Calculated properties

TiNiSi-type YPdAl by r2SCAN => g(EF) 0.44 per eV per atom
Zr4CoNiAs2 [Pm] by r2SCAN => g(EF) 0.51 per eV per atom